Computed values

- HfO2:Ba,Ta (6.25 and 12.5 cat%, respectively) in the monoclinic P21/c phase, stress-free, one quasi-random Hf26Ta4Ba2O64 cell: r²SCAN+rVV10 effective coordination number of Ta 6.0, mean bond length of Ta 2.011 Å, effective coordination number of Hf 6.3, mean bond length of Hf 2.116 Å, effective coordination number of Ba 7.1, mean bond length of Ba 2.519 Å
- polar orthorhombic (Pca21) HfO2 with Mg on 3.12% of the cation sites and Ta on 6.25% of the cation sites, stress-free, one quasi-random Hf29Ta2MgO64 cell: r²SCAN+rVV10 effective coordination number of Ta 6.7, mean bond length of Ta 2.046 Å, effective coordination number of Hf 6.7, mean bond length of Hf 2.129 Å, effective coordination number of Mg 6.3, mean bond length of Mg 2.157 Å
- Hf0.5Zr0.5O2:La,Ta (6.25 and 6.25 cat%, respectively) in the monoclinic P21/c phase, clamped to the polar phase's (001) plane at +2% biaxial strain, in its own lowest orientation, one quasi-random Hf14Zr14La2Ta2O64 cell: r²SCAN+rVV10 effective coordination number of Ta 6.3, mean bond length of Ta 2.035 Å, effective coordination number of O 3.3, mean bond length of O 2.134 Å